Computed values

HfNi2B4 in No. 71; r2SCAN; maximum ρλ over the transport axes: 18.1 ×10⁻¹⁶ Ω m²; spin polarization of the current: 9 %
TlDyS2 in No. 166; r2SCAN+rVV10; in-plane (ab) hole effective mass: 0.60 m₀; c-axis hole effective mass: 0.20 m₀
LaMgZn in No. 187; r2SCAN; bare Drude plasma energy: 4.01 eV; lowest principal unscreened plasma frequency: 3.39 eV; energy of the lowest-lying plasmon: 11.75 eV; plasmonic quality factor −ε1/ε2 at 633 nm: 0.61; solar energy absorption of an opaque layer: 34 %; daylight transmittance of a 10 nm film: 28 %
RbMgPdCl6 in C2; r2SCAN+rVV10; formation energy: -1.54 eV atom⁻¹
Rh4Ir3Zn in No. 12; r2SCAN; DOS at the Fermi level (SOC included): 0.78 per eV per atom; cohesive energy including spin-orbit coupling: 5.32 eV atom⁻¹
Cu8TeS4 in No. 8; r2SCAN; Cu 3d partial density of states at the Fermi level per eV per Cu atom: 0.29; Te 5s partial density of states at the Fermi level per eV per Te atom: 0.012; Te 5p partial density of states at the Fermi level per eV per Te atom: 0.41; S 3p partial density of states at the Fermi level per eV per S atom: 0.56
RaSrCaSeO6 in No. 216; r2SCAN; principal component of the electric field gradient at the radium site: 0.00 ×10²¹ V/m²; principal component of the electric field gradient at the strontium site: 0.00 ×10²¹ V/m²; principal component of the electric field gradient at the calcium site: 0.00 ×10²¹ V/m²; principal component of the electric field gradient at the selenium site: 0.00 ×10²¹ V/m²; principal component of the electric field gradient at the oxygen site: 14.3 ×10²¹ V/m²; O quadrupolar asymmetry parameter ηQ: 0.17
TaCl4F in I-4; HSE06; computed Eg (direct): 4.35 eV; computed E_gap with SO coupling: 4.24 eV; computed Eg^dir (with SOC): 4.24 eV